Computed values

Cr incorporated on the B sublattice in zinc-blende BN (charge +1, 2 unpaired electrons, no free-carrier scattering, 1e20 defects/cm³) was studied in PBEsol (partly with r²SCAN force constants) + T-matrix and Boltzmann transport (remark: the same calculation in r2SCAN missed its lab check on dopants that give free carriers; the defect's scattering is probably a little low; leaves out scattering by the defect's spin or reorientation; from a small supercell, whose images affect the defect strongly), where its phononic thermal conductivity kph at 200 K equals 554 W/(m·K), its phononic thermal conductivity kph at 400 K equals 323 W/(m·K) and its phononic thermal conductivity kph at 600 K equals 271 W/(m·K).